## CFCl2⁻ formation by electron attachment to gas-phase CFCl2Br with loss of a neutral bromine atom
B2GP-PLYP-D3(BJ)//ωB97X-D3(BJ) results
remark: not checked against measurements
thermodynamic threshold energy at 0 K: 0.48 eV

## gas-phase electron-impact dissociative ionization RhF2 + e⁻ → F⁺ + RhF + 2e⁻
CCSD(T)//ωB97X-D3(BJ) results
remark: not checked against measurements
thermodynamic threshold energy at 0 K: 21.81 eV

## the gas-phase dissociative electron attachment e⁻ + SeOF3 → SeOF2⁻ + F
CCSD(T)//ωB97X-D3(BJ) results
remark: not checked against measurements
thermodynamic threshold energy at 0 K: -1.09 eV

## dissociative attachment process e + RhOBr2 → O⁻ + RhBr2 in the gas phase
PBE0-D3(BJ)//ωB97X-D3(BJ) results
remark: not checked against measurements
thermodynamic threshold energy at 0 K: 2.10 eV

## gas-phase ion-pair formation e⁻ + AlCl2(NEtMe) → AlCl2⁻ + NEtMe⁺ (rearranged) + e⁻
ωB97M-V//ωB97X-D3(BJ) results
remark: not checked against measurements
thermodynamic threshold energy at 0 K: 6.78 eV

## gas-phase electron-impact dissociative ionization FeOCl2 + e⁻ → Cl⁺ + FeOCl + 2e⁻
PBE0-D3(BJ)//ωB97X-D3(BJ) results
remark: not checked against measurements; the double hybrid and the other functionals disagree; a ground state's spin is unsure
thermodynamic threshold energy at 0 K: 15.29 eV

## CBrI2⁻ formation by electron attachment to gas-phase CFBrI2 with loss of a neutral fluorine atom
CCSD(T)//ωB97X-D3(BJ) results
remark: not checked against measurements
thermodynamic threshold energy at 0 K: 1.80 eV

## the gas-phase ion-pair formation e⁻ + Si(SiH3)Cl → SiCl⁺ + SiH3⁻ + e⁻
ωB97M-V//ωB97X-D3(BJ) results
remark: not checked against measurements
thermodynamic threshold energy at 0 K: 8.15 eV

## gas-phase dissociative electron attachment e⁻ + MoO2(NEt2) → MoO(NEt2)⁻ + O
r2SCAN-D4//ωB97X-D3(BJ) results
remark: not checked against measurements
thermodynamic threshold energy at 0 K: 6.22 eV

## gas-phase dissociative ionization e⁻ + ZnHEt → ZnH⁺ + C2H5 + 2 e⁻
PBE0-D3(BJ)//ωB97X-D3(BJ) results
remark: not checked against measurements
thermodynamic threshold energy at 0 K: 10.64 eV

## the gas-phase dissociative electron attachment e⁻ + MoCp2H2 → MoCp2H + H⁻
PBE0-D3(BJ)//ωB97X-D3(BJ) results
remark: not checked against measurements
thermodynamic threshold energy at 0 K: 2.12 eV

## gas-phase dissociative electron attachment e⁻ + SiMe2(NHtBu) → SiMe2⁻ + NHtBu
PBE0-D3(BJ)//ωB97X-D3(BJ) results
remark: not checked against measurements
thermodynamic threshold energy at 0 K: 2.71 eV

## the gas-phase dissociative electron attachment e⁻ + Ta(O)Me3 → TaMe3⁻ + O
B2GP-PLYP-D3(BJ)//ωB97X-D3(BJ) results
remark: not checked against measurements; a ground state's spin is unsure; spin-contaminated
thermodynamic threshold energy at 0 K: 8.64 eV

## the gas-phase ion-pair formation e⁻ + AlMe(acac) → AlMe⁺ + acac⁻ + e⁻, acac: acetylacetonato
ωB97M-V//ωB97X-D3(BJ) results
remark: not checked against measurements
thermodynamic threshold energy at 0 K: 8.88 eV

## dissociative ionization of gas-phase PtH2 by electron impact to give PtH⁺ + H + 2e⁻
CCSD(T)//ωB97X-D3(BJ) results
remark: not checked against measurements
thermodynamic threshold energy at 0 K: 12.52 eV

## dissociative electron capture by BH to give B + H⁻ in the gas phase
CCSD(T)//ωB97X-D3(BJ) results
remark: not checked against measurements
thermodynamic threshold energy at 0 K: 2.78 eV